Simulation summary

| Formula | Symmetry | System | Method | Elastic strain energy [meV per atom] | Average in-plane stress (tensile positive) [GPa] |
|---|---|---|---|---|---|
| ScLuTe₂BrCl | Pmm2, no. 25 | (001) plane strained biaxially by +3% | rVV10 | 15.47 | 2.475 |